{"formula": "BaZnGaSn2 intermetallic", "sg": "No. 119", "xc": "PET-MAD-S 1.6 (machine-learned potential)", "enthalpy of formation [eV/atom]": -0.4}
{"formula": "titanium molybdenum zirconium carbide (Ti3Mo2Zr3C8)", "sg": "No. 156", "xc": "BEEF-vdW", "enthalpy of formation [eV/atom]": -0.1}